Compound & Space group & Theory & Result & lab value \\
\hline
PbTiO$_{3}$ & #11 & r²SCAN & lowest zone-center optical phonon frequency (negative if imaginary) 44.91 cm^-1; relative permittivity ε$_{r}$ (electronic contribution, averaged over directions) 5.016; polarization-averaged long-wavelength refractive index 2.240 & PbTiO3 (P4mm): electronic permittivity = 7 (300 K); PbTiO3 (tetragonal, P4mm): refractive index = 2.75 (at 589 nm) \\
LiCuHgSnS$_{4}$ & #82 & r2SCAN+SOC & ΔH$_{f}$ -0.6 eV per atom & - \\